Computed values

Formula & Symmetry & Method & Result \\
\hline
Ga$_{2}$AuMg$_{8}$ & C2/m & r2SCAN & states at the Fermi level per eV per atom of its element (Au 5d) 0.037; states at the Fermi level per eV per atom of its element (Ga 4s) 0.048; states at the Fermi level per eV per atom of its element (Ga 4p) 0.58 \\
Al$_{3}$GaNiY & Cmcm & r2SCAN & states at the Fermi level per eV per atom of its element (Y 4d) 0.49; states at the Fermi level per eV per atom of its element (Ni 3d) 0.28; states at the Fermi level per eV per atom of its element (Ga 4s) 0.066; states at the Fermi level per eV per atom of its element (Ga 4p) 0.24; states at the Fermi level per eV per atom of its element (Al 3p) 0.21 \\
Al$_{3}$Y$_{2}$ & Fdd2 & r2SCAN & states at the Fermi level per eV per atom of its element (Y 4d) 1.16; states at the Fermi level per eV per atom of its element (Al 3p) 0.32 \\
NiCoMnSb & F$\bar{4}$3m & r2SCAN & states at the Fermi level per eV per atom of its element (Mn 3d) 0.30; states at the Fermi level per eV per atom of its element (Co 3d) 0.68; states at the Fermi level per eV per atom of its element (Ni 3d) 0.74; states at the Fermi level per eV per atom of its element (Sb 5s) 0.062; states at the Fermi level per eV per atom of its element (Sb 5p) 0.25 \\
MnCuAuZn & F-43m & r2SCAN & states at the Fermi level per eV per atom of its element (Mn 3d) 0.48; states at the Fermi level per eV per atom of its element (Cu 3d) 0.088; states at the Fermi level per eV per atom of its element (Au 5d) 0.068; states at the Fermi level per eV per atom of its element (Zn 3d) 0.007 \\
SnIn$_{3}$Au$_{8}$ & Cm & r2SCAN & states at the Fermi level per eV per atom of its element (Au 5d) 0.093; states at the Fermi level per eV per atom of its element (In 5s) 0.12; states at the Fermi level per eV per atom of its element (In 5p) 0.43; states at the Fermi level per eV per atom of its element (Sn 5s) 0.099; states at the Fermi level per eV per atom of its element (Sn 5p) 0.54 \\
SnBi$_{6}$O$_{12}$ & R$\bar{3}$ & r2SCAN & states at the Fermi level per eV per atom of its element (Bi 6s) 0.28; states at the Fermi level per eV per atom of its element (Bi 6p) 0.082; states at the Fermi level per eV per atom of its element (Sn 5s) 0.002; states at the Fermi level per eV per atom of its element (Sn 5p) 0.021; states at the Fermi level per eV per atom of its element (O 2p) 0.50 \\
GaFe$_{5}$Ti$_{6}$ & Immm & r2SCAN & states at the Fermi level per eV per atom of its element (Ti 3d) 0.46; states at the Fermi level per eV per atom of its element (Fe 3d) 0.55; states at the Fermi level per eV per atom of its element (Ga 4s) 0.026; states at the Fermi level per eV per atom of its element (Ga 4p) 0.28 \\
In$_{3}$ZnAu$_{2}$Ca$_{2}$ & Cm & r2SCAN & states at the Fermi level per eV per atom of its element (Ca 3d) 0.34; states at the Fermi level per eV per atom of its element (Au 5d) 0.059; states at the Fermi level per eV per atom of its element (Zn 3d) 0.007; states at the Fermi level per eV per atom of its element (In 5s) 0.052; states at the Fermi level per eV per atom of its element (In 5p) 0.41 \\
Zn$_{5}$Cu$_{6}$Mn & Immm & r2SCAN & states at the Fermi level per eV per atom of its element (Mn 3d) 0.41; states at the Fermi level per eV per atom of its element (Cu 3d) 0.066; states at the Fermi level per eV per atom of its element (Zn 3d) 0.007 \\
MoNiIr & Imm2 & r2SCAN & states at the Fermi level per eV per atom of its element (Mo 4d) 0.70; states at the Fermi level per eV per atom of its element (Ni 3d) 0.73; states at the Fermi level per eV per atom of its element (Ir 5d) 0.45 \\
Bi$_{3}$Ga$_{2}$Au$_{4}$ & C2/m & r2SCAN & states at the Fermi level per eV per atom of its element (Au 5d) 0.093; states at the Fermi level per eV per atom of its element (Ga 4s) 0.11; states at the Fermi level per eV per atom of its element (Ga 4p) 0.31; states at the Fermi level per eV per atom of its element (Bi 6s) 0.023; states at the Fermi level per eV per atom of its element (Bi 6p) 0.64 \\